DFT results

* TaTiCAs (P-6m2, no. 187): DFT (r2SCAN) electrons per atom (filled shells, Ti 3d) 2.9, band centre from the Fermi level (filled shells, Ti 3d) -2.75 eV, electrons per atom (filled shells, Ta 5d) 3.9, electrons per atom (filled shells, C 2p) 3.4, band centre from the Fermi level (filled shells, C 2p) -4.22 eV, electrons per atom (filled shells, As 4s) 1.5
* Pt2La5Si2 (Cmce, no. 64): DFT (r2SCAN) magnetisation 0.024 T, spin polarisation at Fermi level 4 %
* Rh5Nb2Ta (Pbam, no. 55): DFT (r2SCAN) field gradient Vzz (Ta) 6.71 ×10²¹ V/m², field gradient's asymmetry (Ta) 0.83, quadrupole coupling size (Ta) 515 MHz, highest NQR line (Ta) 102 MHz, field gradient Vzz (Nb) -0.87 ×10²¹ V/m², field gradient's asymmetry (Nb) 0.67
* LiMnSO4F (P-1, no. 2): hybrid DFT (HSE06) sizes of the largest moments within atomic spheres (Mn) 4.22 μB